Ag<sub>4</sub>Sb [#87] by r²SCAN => interband ε2 (0.5 eV) 36, interband ε2 (0.75 eV) 49, interband ε2 (1 eV) 43, interband ε2 (1.25 eV) 38, interband ε2 (1.5 eV) 28, interband ε2 (2 eV) 22
YPtAl4 [Cmcm] by r²SCAN => interband ε2 (3 eV) 18, interband ε2 (5 eV) 7.6
Hf4Ru2In5 [P2/m] by r²SCAN => interband ε2 (3 eV) 15, interband ε2 (5 eV) 12
Co3Pt [Pmmn] by r²SCAN => interband ε2 (3 eV) 15, interband ε2 (5 eV) 6.8
CaMgAg<sub>4</sub> [#12] by r²SCAN => interband ε2 (0.5 eV) 60, interband ε2 (0.75 eV) 49, interband ε2 (1 eV) 41, interband ε2 (1.25 eV) 25, interband ε2 (1.5 eV) 14, interband ε2 (2 eV) 7.6
Zr<sub>2</sub>V<sub>3</sub>Si<sub>4</sub> [#14] by r²SCAN => interband ε2 (0.5 eV) 57, interband ε2 (0.75 eV) 50, interband ε2 (1 eV) 36, interband ε2 (1.25 eV) 28, interband ε2 (1.5 eV) 24, interband ε2 (2 eV) 18
Au<sub>3</sub>SiBi [#74] by r²SCAN => interband ε2 (0.5 eV) 30, interband ε2 (0.75 eV) 30, interband ε2 (1 eV) 39, interband ε2 (1.25 eV) 39, interband ε2 (1.5 eV) 30, interband ε2 (2 eV) 24
Ba2GaAl2 [C2/m] by r²SCAN => interband ε2 (0.5 eV) 36, interband ε2 (0.75 eV) 26, interband ε2 (1 eV) 19, interband ε2 (1.25 eV) 19, interband ε2 (1.5 eV) 16, interband ε2 (2 eV) 12
Y2SnTe [I41/amd] by r2SCAN+rVV10 => interband ε2 (0.5 eV) 15, interband ε2 (0.75 eV) 17, interband ε2 (1 eV) 17, interband ε2 (1.25 eV) 15, interband ε2 (1.5 eV) 14, interband ε2 (2 eV) 12
Mg<sub>2</sub>Pd<sub>9</sub>Sn [#123] by r²SCAN => interband ε2 (0.5 eV) 113, interband ε2 (0.75 eV) 71, interband ε2 (1 eV) 37, interband ε2 (1.25 eV) 26, interband ε2 (1.5 eV) 26, interband ε2 (2 eV) 22
La2Ag2Sn3 [Cmcm] by r²SCAN => interband ε2 (0.5 eV) 37, interband ε2 (0.75 eV) 27, interband ε2 (1 eV) 19, interband ε2 (1.25 eV) 20, interband ε2 (1.5 eV) 23, interband ε2 (2 eV) 21
La<sub>6</sub>Pt<sub>5</sub>Au [#12] by r²SCAN => interband ε2 (3 eV) 8.1, interband ε2 (5 eV) 5.8
Au<sub>2</sub>Zn<sub>3</sub> [#164] by r²SCAN => interband ε2 (3 eV) 10, interband ε2 (5 eV) 4.2
Ag1 N1 Sc1 Zr2 [P4/mmm] by r²SCAN => interband ε2 (3 eV) 10, interband ε2 (5 eV) 7.6
Ca2RhPt3As4 [P-4m2] by r²SCAN => interband ε2 (0.5 eV) 64, interband ε2 (0.75 eV) 33, interband ε2 (1 eV) 30, interband ε2 (1.25 eV) 25, interband ε2 (1.5 eV) 22, interband ε2 (2 eV) 11
ThReI [R-3m] by r2SCAN+rVV10 => interband ε2 (3 eV) 9.0, interband ε2 (5 eV) 11